First-principles data

Compound	Symmetry	Functional	Result
manganese vanadium sulfide (MnV₄S₈)	P6₃/mmc	r2SCAN shifted to the HSE06 gap	theoretical blueshift of the absorption onset from the bandgap 0.16 eV; E_onset (direct absorption, α = 10/μm) 1.12 eV; linear absorption coefficient (direct transitions, 589 nm) 22 per μm; ideal PCE at 0.5 μm absorber thickness (direct transitions only) 25.7 %
Ca-Rh-Sn compound Ca₂Rh₂Sn	P4/mbm	r2SCAN	absorptive part ε2 of the interband dielectric function averaged from 800 to 2500 nm 23
Mn-Cu-Al compound Mn₂CuAl	P4mm	r2SCAN	E_f -0.16 eV per atom
Y-Sc-Pd-Al compound YScPd₂Al₄	Amm2	r2SCAN	bulk modulus B 106 GPa